Calculated properties

Formula  Symmetry  Method  Bulk modulus B_0 [GPa]
CsLiHgS2 (cesium lithium mercury sulfide)  I-4m2  PBEsol  28
Mn3Fe2NiAl6  Cmmm  MACE-MPA-0 (machine-learned potential)  125
Ag5BiF8 (silver bismuth fluoride)  C2/m  r²SCAN  40
RhNiCuAl3  P4mm  MACE-MPA-0 (machine-learned potential)  162
Ba3Au2Cd2As4 (barium gold cadmium arsenide)  P-3m1  HSE06  53
RbMgScCl6  P312  PBEsol  18
Cd4Zn3Se7  R3m  PET-OMat-S (machine-learned potential)  48
AuAl  P4/nmm  PBEsol  116